Calculated properties

r2SCAN+rVV10 gives the reaction La-O-H* + SiH3(NiPr2) → La-O-SiH3* + HNiPr2 (next cycle's ligand exchange; following O-H* + LaCp3 → O-La(C5H5)2* + CpH and then O-La(C5H5)2* + H2O → O-La(C5H5)(OH)* + CpH and then O-La(C5H5)(OH)* + H2O → O-La(OH)2* + CpH; the grafted La is bonded to two O and two OH of the surface) on α-cristobalite SiO2(101) with 4.9 single silanols per nm² (1.63 nm² cell) (remark: the reference surface relaxed to a lower form; the saddle may be that of another motion; the starting fragment isn't quite the equation's) a zero-point correction to the activation barrier (from an intermediate) of 0.03 eV and a ΔZPE (separated reactants → transition state) of 0.02 eV.
r2SCAN+rVV10 predicts that the etch step (*Ge)2(*GeF)GeF + MeOH(g) → (*Ge)2(*GeF)Ge(OCH3) + HF(g) (MeOH replacing F) on Ge(100)-(2×1), with one F on each dimer atom (1.28 nm² cell) has a zero-point energy term ΔZPE in the reaction barrier from the adsorbed state of -0.03 eV, a ΔZPE (separated reactants → TS) of 0.03 eV, a ZPE correction to the reactant adsorption energy of 0.06 eV and a vibrational zero-point energy of the separated products relative to that of the separated reactants of -0.07 eV.
r2SCAN+rVV10 predicts that the etch step *Al + *NH2 + HCl(g) → *Al-Cl + NH3(g) (HCl turning NH2 into NH3; once the site has reacted with 1 HCl) on AlN(10-10), with one F on each top Al and one H on each top N (0.93 nm² cell) (remark: the saddle covers only a later part of the step) has a zero-point energy term ΔZPE in the reaction barrier from the adsorbed state of -0.04 eV and a ΔZPE (separated reactants → TS) of 0.00 eV.
r2SCAN+rVV10 predicts that the etch step (*Si)(*SiH)2Si(OCH3) + HF(g) → (*Si)(*SiH)SiF(OCH3) + *SiH2 (HF breaking the Si-Si chain bond) on Si(110) with a monolayer of H (one on each outermost Si atom) (1.25 nm² cell) has a zero-point energy term ΔZPE in the reaction barrier from the adsorbed state of -0.15 eV, a ΔZPE (separated reactants → TS) of -0.07 eV, a ZPE correction to the reactant adsorption energy of 0.08 eV and a ZPE correction to the reaction energy (separated reactants → product) of 0.04 eV.
r2SCAN+rVV10 predicts that the reaction N-SiHCl2* + NH2 → N-SiCl2* + NH3 (hydrogen abstraction by a radical; following N-H* + SiHCl3 → N-SiHCl2* + HCl; the grafted Si is bonded to one NH of the surface) on β-Si3N4(0001) surface with 6.0 NH2/nm² and 6.0 NH/nm² (1.50 nm² cell) has a vibrational zero-point contribution to the energy barrier from the adsorbed state of -0.01 eV, a ΔZPE (separated reactants → transition state) of 0.03 eV and a vibrational zero-point energy of the separated products relative to the separated reactants of 0.16 eV.